First-principles data

formula & space group & system & functional & mean outward relaxation of the nearest neighbours around the defect [Å] & displacement d$_{max}$ of the most displaced host atom [Å] \\
\hline
Ca2ScPd3As4 & P-4m2 & neutral Pd vacancy (8-fold site), 40-atom cell & r²SCAN & -0.018 & 0.059 \\
Ag$_{4}$SnSe$_{5}$ & I4/m, #87 & neutral Se$_\text{Ag}$, 40-atom host supercell & r²SCAN & 0.015 & 0.141 \\
Ga7P3As2Sb2 & P1 & neutral Sb vacancy (site 2 of 2), 28-atom cell & r²SCAN & -0.246 & 0.746 \\
Sc$_{2}$IrCo & Fm$\bar{3}$m, #225 & neutral Vac$_\text{Co}$, 32-atom host supercell & r²SCAN & -0.012 & 0.022 \\
TiPd$_{3}$ & I4/mmm, #139 & neutral Vac$_\text{Pd}$ (site 2 of 2), 32-atom host supercell & r²SCAN & -0.050 & 0.105 \\
Co$_{2}$Pt$_{3}$Ni$_{4}$ & C2/m, #12 & neutral Vac$_\text{Pt}$ (next to 3 Co, 7 Ni and 2 Pt), 36-atom host supercell & GGA-PBEsol & -0.056 & 0.099 \\
SrCoZnP & P4/nmm, #129 & neutral Zn$_\text{Co}$, 32-atom host supercell & r²SCAN & 0.143 & 0.149 \\
ordered W$_{0.125}$Mo$_{0.875}$ & P4/mmm, #123 & neutral Vac$_\text{Mo}$ (site 1 of 4), 32-atom host supercell & r²SCAN & -0.012 & 0.033 \\
Li$_{5}$NbO$_{5}$ & C2/c, #15 & neutral Vac$_\text{O}$ (site 3 of 3), 44-atom host supercell & r²SCAN & 0.130 & 0.365 \\
Y$_{2}$Sc$_{4}$Ge$_{3}$O$_{2}$ & I4/mmm, #139 & neutral Vac$_\text{Ge}$ (8-fold site), 33-atom host supercell & r²SCAN & 0.047 & 0.057 \\
Heusler HfCu$_{2}$Al & Fm$\bar{3}$m, #225 & neutral Vac$_\text{Cu}$, 32-atom host supercell & r²SCAN & -0.088 & 0.201 \\
Al$_{7}$P$_{4}$As$_{3}$ & P1, #1 & neutral Vac$_\text{P}$ (site 2 of 2), 28-atom host supercell & HSE & -0.199 & 0.364 \\
Ti$_{2}$Ta$_{5}$ & I4/mmm, #139 & neutral Vac$_\text{Ta}$ (next to 13 Ta and 1 Ti), 35-atom host supercell & r²SCAN & -0.062 & 0.275 \\
Y2Ni3AlSi4 & P-4m2 & neutral Si vacancy (site 1 of 3), 30-atom cell & r²SCAN & -0.085 & 0.093 \\
Hf$_{8}$Al$_{2}$C$_{3}$N$_{3}$ & P$\bar{3}$m1, #164 & neutral N$_\text{C}$ (site 1 of 2), 48-atom host supercell & r²SCAN & 0.003 & 0.028 \\
CoNi$_{3}$Ge$_{4}$ & Pm, #6 & neutral Vac$_\text{Ge}$ (site 3 of 4), 32-atom host supercell & r²SCAN & -0.003 & 0.124 \\
GdAgCu$_{4}$ & F$\bar{4}$3m, #216 & neutral Vac$_\text{Cu}$, 24-atom host supercell & GGA-PBEsol & 0.001 & 0.052 \\
AgInS$_{2}$ & R3m, #160 & neutral Vac$_\text{S}$ (6-fold site), 28-atom host supercell & r²SCAN & -0.293 & 0.719 \\
CuGe & P63/mmc & neutral Ge vacancy, 32-atom cell & r²SCAN & 0.069 & 0.140 \\
Ni3CuAl2 & Cmmm & neutral Ni vacancy (next to 6 Al, 2 Cu and 4 Ni), 36-atom cell & r²SCAN & -0.022 & 0.124 \\
Ba$_{2}$GeO$_{4}$ & P2$_{1}$/m, #11 & neutral Vac$_\text{Ba}$ (6-fold site), 28-atom host supercell & HSE & 0.002 & 1.248 \\
ordered GaSe$_{0.75}$S$_{0.25}$ & Pmc2$_{1}$, #26 & neutral Vac$_\text{Ga}$ (site 3 of 4), 32-atom host supercell & r2SCAN+D3(BJ) & -0.247 & 1.255 \\
ordered PbSe$_{0.375}$Te$_{0.625}$ & P2/m, #10 & neutral Vac$_\text{Te}$ (site 1 of 3), 32-atom host supercell & r²SCAN & -0.110 & 0.400 \\
Ta2PdSe6 & C2/m & neutral Pd-on-Se antisite (site 3 of 3), 27-atom cell & r2SCAN+rVV10 & -0.002 & 0.215 \\